Computed values

## CoVAl (I4mm)
MACE-MPA-0 (machine-learned potential) results
frequency of the lowest Γ-point optical mode (negative values denote imaginary frequencies): 163.1 1/cm

## P<sub>4</sub>SeO<sub>7</sub> (P-1, triclinic)
TASK results
remark: doubtful
directionally averaged hole effective mass (harmonic mean): 2.005 m0